Simulation summary

According to PBEsol, AuFe2WN (P4/mmm) (remark: not the ground state) has a ρ_calc of 13.76 g/cm³, an average nearest-neighbor distance ⟨d_NN⟩ of 2.123 Å, a lattice parameter along the a axis of 3.900 Å, a cell length c of 4.017 Å and an average distance from the W site to its 2 nearest neighbors of 2.009 Å.
According to PBEsol, V2Nb3MoC4 (P3m1) has a ρ_calc of 7.291 g/cm³, an average nearest-neighbor distance ⟨d_NN⟩ of 2.100 Å, a lattice parameter along the a axis of 3.039 Å, a cell length c of 14.94 Å and an average distance from the V site to the atoms in its nearest-neighbour shell of 2.070 Å.
At the r²SCAN level, Zr2Ba2N5 (P4/mmm) shows a ρ_calc of 5.505 g/cm³, an average nearest-neighbor distance ⟨d_NN⟩ of 2.290 Å, a lattice parameter along the a axis of 4.185 Å, a cell length c of 9.080 Å and an average distance from the N site to its 2 nearest neighbors of 2.138 Å.
At the PBEsol level, lithium hydride (LiH) (P63/mmc) shows a ρ_calc of 0.705 g/cm³. In experiments on LiH (Fm-3m), the density is 0.775 g/cm³ (single crystal, 298 K, 7Li isotope).
According to r²SCAN, CoW5Ti6 (Immm) has a ρ_calc of 11.31 g/cm³, an average nearest-neighbor distance ⟨d_NN⟩ of 2.650 Å, a lattice parameter along the a axis of 4.483 Å, a b of 6.434 Å, a cell length c of 12.88 Å and an average distance from the Co site to its 8 nearest neighbors of 2.652 Å.
At the r²SCAN level, PbGa2CdAs4 (I-42m) shows a ρ_calc of 6.011 g/cm³, an average nearest-neighbor distance ⟨d_NN⟩ of 2.532 Å, a lattice parameter along the a axis of 5.906 Å, a cell length c of 12.02 Å and an average distance from the Pb site to its 4 nearest neighbors of 2.702 Å.
According to r²SCAN, YGe2 (I41/amd) has a ρ_calc of 5.991 g/cm³, an average nearest-neighbor distance ⟨d_NN⟩ of 2.703 Å, a lattice parameter along the a axis of 3.968 Å, a cell length c of 16.48 Å and an average distance from the Ge site to its 3 nearest neighbors of 2.535 Å. In experiments on it, a = 4.064, c = 13.669 Å (ThSi2 type, powder X-ray diffraction).
According to PBEsol, MoNi2 (P63/mmc) has a ρ_calc of 9.997 g/cm³, an average nearest-neighbor distance ⟨d_NN⟩ of 2.429 Å, a lattice parameter along the a axis of 4.634 Å, a cell length c of 7.621 Å and an average distance from the Ni site to its 6 nearest neighbors of 2.328 Å.
According to r²SCAN, Bi2SbS2 (C2/m) has a ρ_calc of 6.889 g/cm³, an average nearest-neighbor distance ⟨d_NN⟩ of 2.638 Å, a lattice parameter along the a axis of 11.63 Å, a b of 4.198 Å, a cell length c of 13.00 Å and an angle between the a and c axes of the conventional cell of 113.5 degrees.
At the r2SCAN+D3(BJ) level, WTi2S2Se4 (P3m1) shows a ρ_calc of 5.763 g/cm³, an average nearest-neighbor distance ⟨d_NN⟩ of 2.505 Å, a lattice parameter along the a axis of 3.354 Å, a cell length c of 19.50 Å and an average distance from the Ti site to its 6 nearest neighbors of 2.532 Å.
At the HSE06+D3 level, α-carbon tetrafluoride shows a ρ_calc of 2.183 g/cm³, an average nearest-neighbor distance ⟨d_NN⟩ of 1.326 Å, an angle between the a and c axes of the conventional cell of 121.0 degrees, a minimum distance from C to its nearest neighbors of 1.325 Å and a distance from C to its farthest first-shell neighbor of 1.326 Å.
According to r2SCAN+D3(BJ), C9H3I2NO2S (C2/c) has a ρ_calc of 2.724 g/cm³, an average nearest-neighbor distance ⟨d_NN⟩ of 1.364 Å, a lattice parameter along the a axis of 19.17 Å, a b of 6.190 Å, a cell length c of 19.48 Å and an angle between the a and c axes of the conventional cell of 110.9 degrees.
According to r²SCAN, MgBa2N2 (I4/mmm) has a ρ_calc of 4.577 g/cm³, an average nearest-neighbor distance ⟨d_NN⟩ of 2.259 Å, a lattice parameter along the a axis of 4.133 Å, a cell length c of 13.89 Å and an average distance from the Mg site to its 2 nearest neighbors of 1.956 Å.
At the r²SCAN level, Rh6Mo7 (R-3m) shows a ρ_calc of 10.95 g/cm³, an average nearest-neighbor distance ⟨d_NN⟩ of 2.554 Å, a lattice parameter along the a axis of 5.057 Å, a cell length c of 26.49 Å and an average distance from the Mo site to the atoms in its nearest-neighbour shell of 2.887 Å.
According to PBEsol, Co4NiTa (F-43m) has a ρ_calc of 11.43 g/cm³, an average nearest-neighbor distance ⟨d_NN⟩ of 2.424 Å, a lattice parameter along the a axis of 6.512 Å and an average distance from the Ni site to its 16 nearest neighbors of 2.728 Å.
According to r2SCAN+D3(BJ), zirconium disulfide (ZrS2) (R-3m) has a ρ_calc of 3.702 g/cm³, an average nearest-neighbor distance ⟨d_NN⟩ of 2.563 Å, a lattice parameter along the a axis of 3.674 Å, a cell length c of 17.88 Å and an average distance from the S site to its 3 nearest neighbors of 2.563 Å. When ZrS2 (C6 (CdI2 type), P-3m1) is measured, the density is 3.87 g/cm³ (298 K).
According to r²SCAN, Pb4HgS5 (R-3m) has a ρ_calc of 7.763 g/cm³, an average nearest-neighbor distance ⟨d_NN⟩ of 2.927 Å, a lattice parameter along the a axis of 4.174 Å, a cell length c of 50.60 Å and an average distance from the Hg site to its 6 nearest neighbors of 2.825 Å.
According to r²SCAN, Cr2W3Ta3 (Immm) has a ρ_calc of 15.96 g/cm³, an average nearest-neighbor distance ⟨d_NN⟩ of 2.613 Å, a lattice parameter along the a axis of 3.161 Å, a b of 4.514 Å, a cell length c of 17.48 Å and an average distance from the Cr site to its 8 nearest neighbors of 2.670 Å.
At the PBEsol level, Ru3As (Pm-3n) shows a ρ_calc of 11.21 g/cm³, an average nearest-neighbor distance ⟨d_NN⟩ of 2.481 Å, a lattice parameter along the a axis of 4.820 Å and an average distance from the Ru site to its 14 nearest neighbors of 2.801 Å.
According to r²SCAN, CrNb2HfC4 (C2/m) has a ρ_calc of 8.647 g/cm³, an average nearest-neighbor distance ⟨d_NN⟩ of 2.175 Å, a lattice parameter along the a axis of 10.44 Å, a b of 3.167 Å, a cell length c of 5.481 Å and an angle between the a and c axes of the conventional cell of 100.2 degrees.
According to HSE06, Sr6SSe3Te2 (C2/m) has a ρ_calc of 4.467 g/cm³, an average nearest-neighbor distance ⟨d_NN⟩ of 3.132 Å, a lattice parameter along the a axis of 19.68 Å, a b of 4.505 Å, a cell length c of 9.047 Å and an angle between the a and c axes of the conventional cell of 103.3 degrees.
According to PBEsol, Pt2CoW (I4/mmm) (spins alternating (101) planes) has a ρ_calc of 18.99 g/cm³ and an average nearest-neighbor distance ⟨d_NN⟩ of 2.663 Å.
According to PBEsol, Cr2GaN (R3m) (spins alternating (11-20) planes) has a ρ_calc of 7.167 g/cm³ and an average nearest-neighbor distance ⟨d_NN⟩ of 2.104 Å. In the lab, Cr2GaN (P63/mmc) shows a density of 6.82 g/cm³ (theoretical density from lattice parameters).
According to HSE06, Pb4GeSe2Te3 (I4mm) has a ρ_calc of 7.579 g/cm³, an average nearest-neighbor distance ⟨d_NN⟩ of 2.933 Å, a lattice parameter along the a axis of 4.438 Å, a cell length c of 32.09 Å and an average distance from the Ge site to its 6 nearest neighbors of 3.114 Å.
According to r²SCAN, In3Ga2NiLu3 (P-62m) has a ρ_calc of 9.616 g/cm³, an average nearest-neighbor distance ⟨d_NN⟩ of 2.781 Å, a lattice parameter along the a axis of 7.075 Å, a cell length c of 4.252 Å and an average distance from the In site to its 6 nearest neighbors of 2.823 Å.
According to r²SCAN, Hg3SSe2 (P3m1) has a ρ_calc of 7.683 g/cm³, an average nearest-neighbor distance ⟨d_NN⟩ of 2.633 Å, a lattice parameter along the a axis of 4.317 Å, a cell length c of 21.21 Å and an average distance from the Hg site to its 4 nearest neighbors of 2.647 Å.
At the PBEsol level, aluminum telluride (Al2Te3) (I41md) shows a ρ_calc of 4.188 g/cm³, an average nearest-neighbor distance ⟨d_NN⟩ of 2.606 Å, a lattice parameter along the a axis of 7.671 Å, a cell length c of 11.77 Å and an average distance from the Al site to its 4 nearest neighbors of 2.641 Å. In experiments on Al2Te3 (hexagonal, P63mc), the density is 4.5 g/cm³.
At the r²SCAN level, SnPtCd (F-43m) shows a ρ_calc of 10.87 g/cm³, an average nearest-neighbor distance ⟨d_NN⟩ of 2.765 Å, a lattice parameter along the a axis of 6.387 Å and an average distance from the Cd site to its 4 nearest neighbors of 2.765 Å.
According to HSE06, CdPb2S2Se (C2) has a ρ_calc of 7.307 g/cm³, an average nearest-neighbor distance ⟨d_NN⟩ of 2.825 Å, a lattice parameter along the a axis of 7.236 Å, a b of 12.44 Å, a cell length c of 7.235 Å and an angle between the a and c axes of the conventional cell of 110.7 degrees.
According to PBEsol, MnWCo3 (Cc) has a ρ_calc of 12.04 g/cm³, an average nearest-neighbor distance ⟨d_NN⟩ of 2.410 Å, a lattice parameter along the a axis of 4.467 Å, a b of 8.524 Å, a cell length c of 6.423 Å and an angle between the a and c axes of the conventional cell of 110.3 degrees.
According to HSE06, Li6PO5I (F-43m) (+2% biaxial strain in the (001) plane) has a ρ_calc of 3.050 g/cm³, an average nearest-neighbor distance ⟨d_NN⟩ of 1.878 Å, a minimum distance from I to its nearest neighbors of 2.986 Å, a distance from I to its farthest first-shell neighbor of 3.032 Å and a (001) out-of-plane strain of -1.273 %.
At the r²SCAN level, Ru2HfGe2 (I4/mmm) shows a ρ_calc of 10.64 g/cm³, an average nearest-neighbor distance ⟨d_NN⟩ of 2.539 Å, a lattice parameter along the a axis of 4.159 Å, a cell length c of 9.492 Å and an average distance from the Ru site to its 4 nearest neighbors of 2.393 Å.